crystal & symmetry & system & theory & remark & result \\
\hline
D019 MoRh3 & P63/mmc & - & r²SCAN + spin-orbit coupling & not checked against measurements & ρ₀λ product along a (constant mean free path approximation) 9.94 ×10⁻¹⁶ Ω m²; ρ₀λ product along c (constant mean free path approximation) 7.82 ×10⁻¹⁶ Ω m²; direction-averaged ρ₀λ product (constant mean free path approximation) 9.12 ×10⁻¹⁶ Ω m² \\
tetragonal Nb$_{5}$Pd$_{4}$As$_{4}$ & I4/m & structure optimized with r2SCAN & PBEsol & - & Fermi velocity averaged over the Fermi surface 2.91 ×10⁵ m/s \\
a-SiO$_{2}$ with an OH site density of 4.1 sites/nm² & - & reaction O-H* + MoCl5 → O-MoCl4* + HCl at a full inhibitor layer of (tert-butyl)(dimethylamino)dimethylsilane (bound by SiMe2(tBu)(NMe2) + H* → SiC6H15* + C2H7N; 2.1 per nm²), less one molecule per cell,, A = 1.45 nm² per cell & optB88-vdW//r²SCAN+rVV10 & not checked against measurements; one patch of a glass that a learned potential made; the slab has a lower form & transition-state energy relative to the separated reactants -0.05 eV; reaction barrier from the adsorbed state 0.88 eV; transition-state destabilization by the inhibitor (positive if raised), inhibited minus uninhibited surface at their respective best sites 0.57 eV; reaction energy to the adsorbed products, relative to the separated reactants -0.62 eV; net reaction energy with reactants and products at infinite separation -0.04 eV \\
gas-phase reaction Ti(CH3)2Cp2 → Ti(CH3)2Cp + Cp & - & - & RPBE//PBE0-D3(BJ) & not checked against measurements & 298 K enthalpy of reaction 247.4 kJ/mol \\
amorphous InGaZnO4 & - & O atom (bonded to 2 In, 1 Ga and 1 Zn; 3.89 Å from the defect) at interstitial H (charge -1; as a hydroxyl; nearest metals Ga at 2.3 Å, In at 2.4 Å, Ga at 2.4 Å, Ga at 2.6 Å and In at 3.0 Å) & HSE06 on r²SCAN geometries & such values missed their lab check; a learned potential made the glass; metals trap two of the electrons, and in HSE06 such forms are almost never as stable as charge +1; includes a lasting rearrangement of the glass & ¹⁷O quadrupole coupling constant (C_Q) 2.81 MHz \\
dissociative attachment process e + GeF$_{3}$I → I + GeF$_{3}$⁻ in the gas phase & - & - & CCSD(T)//ωB97X-D3(BJ) & not checked against measurements & 0 K thermochemical limit for the reaction -0.99 eV \\
rupture of the Si–N linkage of Si(NH$_{2}$)$_{3}$-NH$_{2}$, a molecular model of silicon nitride, by F⁻ together with NH$_{4}$⁺ in aqueous medium & - & reactants plus 3 explicit H2O, preformed etchant complex conc. 1 M, associative mechanism & ωB97M-V/SMD//B3LYP-D4 & this method missed its lab check & E$_{el}$(reactant complex) − E$_{el}$(separated reactants) -48.0 kJ/mol; electronic energy ΔE of the first TS (formation of the silicon-fluorine bond) with the isolated reactants as zero -15.2 kJ/mol; electronic energy of INT1 (adduct) relative to the isolated reactants -79.3 kJ/mol; ΔE$_{elec}$ of INT2 (adduct) vs. separated reactants -79.2 kJ/mol; second-step (Si–N bond scission) transition-state electronic energy relative to the reactants at infinite separation -54.1 kJ/mol; electronic energy change from the isolated reactants to the product complex -122.5 kJ/mol \\
the gas-phase dissociative ionization e⁻ + SbMe2(SMe) → SbMe2 + SMe⁺ + 2 e⁻ & - & - & r²SCAN-D4//ωB97X-D3(BJ) & not checked against measurements & 0 K thermochemical limit for the reaction 11.53 eV \\
zinc- and silicon-codoped wurtzite AlN, with 8.33% and 8.33% of cation sites occupied, respectively & - & (0001) epitaxial film, biaxial strain of -3%, alloy modelled by one Al$_{40}$Zn$_{4}$Si$_{4}$N$_{48}$ SQS, spatially uniform P reversal passing through hexagonal BN-like layers & HSE06 on r²SCAN+rVV10 geometries & not checked against measurements & switching barrier E$_{b}$ 688.5 meV per formula unit \\
a parallel bilayer of MoSe2 in AbA BcB stacking & - & sites lettered from the bottom, anions in capitals, doped by two symmetric gates, carriers at 300 K, atoms held fixed & r²SCAN+rVV10 & not checked against measurements & fraction of holes in layer 1 from the bottom at p = 3×10¹³ cm⁻² 0.47; fraction of holes in layer 2 from the bottom at p = 3×10¹³ cm⁻² 0.53; fraction of holes in layer 1 from the bottom at p = 1×10¹³ cm⁻² 0.47; fraction of holes in layer 2 from the bottom at p = 1×10¹³ cm⁻² 0.53; fraction of holes in layer 1 from the bottom at p = 0.3×10¹³ cm⁻² 0.47; fraction of holes in layer 2 from the bottom at p = 0.3×10¹³ cm⁻² 0.53 \\
gas-phase reaction Fe(vtms)(CO)4 → Fe(CO)4 + SiMe3(vinyl) & - & vtms: vinyltrimethylsilane & a collision-limit estimate on CCSD(T)//PBE0-D3(BJ) & not checked against measurements; a ground state's spin is unsure; a large T1 diagnostic & log10(k∞,max/s⁻¹) at 200 °C 2.7; log10(k∞,max/s⁻¹) at 300 °C 5.9; log10(k∞,max/s⁻¹) at 400 °C 8.2 \\
clean TiN(100) & - & reaction [C2H3O2]* + Mo(C6H6)2 → [C2H3O2]Mo(C6H6)* + C6H6 at a full inhibitor layer of acetic acid (bound by AcOH → C2H3O2* + ½ H2; 5.6 per nm²), less one molecule per cell,, in-plane cell area 1.78 nm², pressure of the gas 10 Pa & transition-state theory on optB88-vdW//r²SCAN+rVV10 & not checked against measurements; a structure isn't fully relaxed; from a constrained structure, not a true saddle; its electronic state is in doubt; with estimated vibrations & log10(net TOF / s⁻¹) at 150 °C, without competing reactions -28.1; log10(net TOF / s⁻¹) at 250 °C, without competing reactions -22.0; log10(net TOF / s⁻¹) at 350 °C, without competing reactions -18.4 \\
uncharged 180° domain wall in an SnS-type monolayer of SnSe & - & at +4% strain along the armchair axis with the other axis held, started on a row with an upper metal, two walls per 10 cells & LDA & not checked against measurements; the walls overlap; the wall may be at a saddle, and functionals differ widely & wall line energy γ$_{DW}$ (negative values indicate a preference for stripes) 14.87 meV/Å; max. polar off-centering between DWs divided by the monodomain value 0.80 \\
bare anatase-phase TiO$_{2}$ (101) substrate & - & C atom (bonded to H and 2 O) of intact adsorbed HCOOH, adsorbate coverage of 0.86 per nm² & r²SCAN ΔSCF on r²SCAN+rVV10 geometries & not checked against measurements & initial-state part of the C 1s shift (relative to C bonded to H and 2 O in gaseous HCOOH) 1.17 eV \\
interstitial B at the coincidence interface of Si-terminated CoSi2(111) with β-Si3N4(0001) & - & 0.49 nm² of interface per solute atom, surface cell ratio 4:1, relative rotation 0°, residual Si$_{3}$N$_{4}$ strain -1.2% / -1.2% & PBEsol & the same calculation in r2SCAN missed its lab check; an idealized interface, with no sites tried inside the Si3N4; the fracture surfaces are metastable; includes a transfer of charge that parted faces wouldn't have & effect of solute on work of separation, per solute atom, Rice-Wang (positive = cohesion-enhancing, negative = embrittling), Si$_{3}$N$_{4}$-side fracture surface carrying the solute -2.48 eV \\
the reaction CH4* → CH3* + H* on Ir(111) & - & - & harmonic transition-state theory on RPBE//rev-vdW-DF2 & - & log10(k$_{f}$/s⁻¹) at 200 °C 2.3; log10(k$_{f}$/s⁻¹) at 300 °C 3.7; log10(k$_{f}$/s⁻¹) at 400 °C 4.8; base-10 logarithm of the per-site reverse rate constant in s⁻¹ at 300 °C and unit coverages 7.0; log10 of the probability of reaction per surface impingement from the gas at 300 °C -9.8 \\
porous organosilica glass (SiCOH) with Me/Si = 2/3 (simulation cell: Si$_{27}$C$_{18}$O$_{45}$H$_{54}$) & - & reaction Si-CH3 + NH3 → Si-NH2 + CH4 of one molecule with one Si-CH3 bond, scission of a representative 1.84 Å bond, with 3 O and 1 C around the attacked silicon and 3 H and 1 Si around the leaving carbon, whose other bonds lie 109°, 111° and 112° from it & transition-state theory on r²SCAN+rVV10 & not checked against measurements; the glass is a bond-switching model; no tunnelling or back reaction & log₁₀(k$_{0}$/s⁻¹) at 25 °C, with the zero-point term absorbed into the prefactor k$_{0}$ 12.8; common logarithm of the rate constant in s⁻¹ at T = 400 °C, given a molecule neighboring the bond -7.8; lg r at 400 °C (reaction frequency r per bond in s⁻¹, gas uptake equilibrated at 1 bar) -10.7; log₁₀(k$_{0}$/s⁻¹) at 400 °C, with the zero-point term absorbed into the prefactor k$_{0}$ 11.7; common logarithm of the rate constant in s⁻¹ at T = 900 °C, given a molecule neighboring the bond 0.2; lg r at 900 °C (reaction frequency r per bond in s⁻¹, gas uptake equilibrated at 1 bar) -3.5 \\
diamond (C) & - & substitutional Al atom, charge -1, defect conc. 1E20 cm-3, w/o free-carrier scattering & r²SCAN + T-matrix and Boltzmann transport & this method missed its lab check on dopants that give free carriers & mode-averaged phonon-defect scattering rate at 4 THz with only the interatomic force constants (IFCs) perturbed 0.18 ns⁻¹; mode-averaged phonon-defect scattering rate at 6 THz with only the interatomic force constants (IFCs) perturbed 0.97 ns⁻¹; mode-averaged phonon-defect scattering rate at 8 THz with only the interatomic force constants (IFCs) perturbed 3.4 ns⁻¹; mode-averaged phonon-defect scattering rate at 12 THz with only the interatomic force constants (IFCs) perturbed 28 ns⁻¹; mode-averaged phonon-defect scattering rate at 16 THz with only the interatomic force constants (IFCs) perturbed 200 ns⁻¹; mode-averaged phonon-defect scattering rate at 24 THz with only the interatomic force constants (IFCs) perturbed 94 ns⁻¹ \\
Al & Fm-3m & Cu on Al's site & RPBE & the same calculation in PBEsol missed its lab check & defect relaxation volume -5.9 Å³; slope of the defect formation energy versus biaxial strain in the (111) plane (tensile positive) 30 meV/%; strain derivative of the defect formation energy under uniaxial tension along [100] 8 meV/% \\
Ni(C$_{5}$H$_{5}$)$_{2}$ in the solid state & - & molecular crystal, SG P21/c, 2 f.u./primitive cell, disordered structure treated as ordered & r²SCAN+rVV10//rev-vdW-DF2 & the same calculation in rev-vdW-DF2 missed its lab check on differences between like compounds & ΔE$_{sub}$ (static, no vibrations) 87.4 kJ/mol; latent heat of sublimation at 298 K 81.3 kJ/mol \\
[Sn(C$_{3}$H$_{4}$N$_{2}$)(OH)(H$_{2}$O)$_{2}$]+ in water & - & distorted seesaw, singlet, ligand bound by 1 ring N, protonated at ring N; ligand, in any protonation state: pyrazole & B3LYP-D4/C-PCM with no outer waters & - & Sn–N_ring bond distance 2.292 Å; d(Sn–OH) 2.086 Å; distance from Sn to the nearest coordinated water oxygen 2.531 Å; longest Sn–water bond distance 2.583 Å \\
Nb(110) with 3.3×10¹⁴ Cl/cm² on its terrace & - & etch step *NbO + *Cl → NbOCl(g) (the Nb is an adatom, and takes Cl from the terrace), surface area of 1.23 nm² per cell & RPBE//r²SCAN+rVV10 & not checked against measurements; its electronic state is in doubt & barrier height 0.40 eV \\
tetragonal MoSi$_{2}$ & I4/mmm & isolated [100] nanowire with a diameter of 0.46 nm, made, Mo$_{2}$Si$_{2}$ per period, 4 atoms in total & PBEsol on rescaled r²SCAN geometries & not checked against measurements & energy per atom relative to the bulk crystal at 0 K (excess atoms referenced to Mo metal) 1.937 eV/atom; nominal-area surface energy γ (0 K, excess atoms at the chemical potential of bulk Mo metal) 2.69 J m⁻² \\
CH$_{4}$ on the fully Si–OH terminated 4H-SiC(0001) surface & - & molecular adsorption, coverage 1.02 nm⁻² & rev-vdW-DF2//r²SCAN+rVV10 & not checked against measurements; an idealized termination & adsorption energy E$_{ads}$ (negative = exothermic) -0.11 eV \\
orthorhombic Hf$_{5}$Pd$_{9}$P$_{7}$ & Amm2 & structure optimized with r2SCAN, axes chosen so that b > c > a & HSE06 + Boltzmann transport with a constant mean free path & the same calculation in r2SCAN missed its lab check; so anisotropic that a polycrystal's value can lie far from the mean & ordinary R$_{H}$ at 295 K (H ∥ a, low-field limit, negative if electron-like) -6.43 ×10⁻¹⁰ m³/C; ordinary Hall coefficient R$_{0}$ at 295 K in a weak field parallel to b (negative for electron-like carriers) 6.54 ×10⁻¹⁰ m³/C; ordinary Hall coefficient R$_{0}$ in the low-field limit (T = 295 K, H ∥ c, negative for electrons) 1.50 ×10⁻¹⁰ m³/C; ordinary R$_{H}$ at 295 K (low-field limit, directional average, negative if electron-like) 0.535 ×10⁻¹⁰ m³/C \\
one Nb atom on free-standing graphene with a divacancy & - & - & RPBE on r²SCAN+rVV10 geometries & not checked against measurements; leaving the opening costs more & through-sheet diffusion barrier from where the atom lands 2.28 eV \\
SiH$_{4}$ adsorbed on the Rh(111) surface with 1.9 preadsorbed acetylacetonate ligands per nm² & - & 1.57 nm² cell, acac: acetylacetonate & optB88-vdW//rev-vdW-DF2 & the same calculation in rev-vdW-DF2 missed its lab check on clean surfaces; an adsorbed state may be short-lived; it may split as it lands & E$_{ads}$ (negative if bound) -0.48 eV \\
Pt in place of one Si atom 0.3 Å below the Ni/Si-terminated NiSi(111) surface & - & axes b < a < c & RPBE on rescaled rev-vdW-DF2 geometries & the same calculation in rev-vdW-DF2 missed its lab check on pure metals & energy to replace one silicon atom with platinum using the elemental solids as reservoirs 0.40 eV; energy of the impurity at this site relative to the same kind of site 4.9 Å deep (negative means more stable here) -0.84 eV \\
fluorinated α-Al2O3(0001), with 15.3 bridging F per nm², after replacing 2.9 O per nm² by 2 F each & - & 1.37 nm² cell & r²SCAN+rVV10 & a rebuilt layer, which a real surface needn't reach & q_F from Bader charge analysis, averaged over added F with 2 Al in the first coordination shell -0.89 e; mean F-Al bond length for added fluorine bonded to 2 Al 1.823 Å \\
gas-phase dissociative electron attachment e⁻ + Hdmamp → (CH3)2NCHC(CH3)2OH⁻ + H & - & parent molecule: 1-dimethylamino-2-methyl-2-propanol & ωB97M-V//ωB97X-D3(BJ) & not checked against measurements & 0 K thermochemical limit for the reaction 3.68 eV \\
orthorhombic ScSi & Cmcm & Sc self-interstitial, in an interstitial hole (non-split), lowest formation energy among the sites found & r²SCAN & - & relaxation volume in a 96-site supercell 20.6 Å³; QTAIM charge of the Sc interstitial atom 0.77 e \\
W(CH$_{3}$)$_{2}$* → W(CH$_{3}$)* + CH$_{3}$* on Si-terminated tetragonal WSi$_{2}$(112) & - & - & r²SCAN+rVV10//rev-vdW-DF2 & the same calculation in rev-vdW-DF2 missed its lab check; no saddle, as the path falls straight to the products & E$_{a}$ along the proposed path (from the adsorbed reactant) 0.00 eV \\